Task: estimate the r2SCAN (Freysoldt) result for three-coordinate oxygen vacancy neighboring aluminum and magnesium in the polar HfO₂ polymorph at a relative chemical potential Δμ(O) of −2 eV (remark: Fermi level 2 eV below the conduction edge).
Answer: E_form 1.68 eV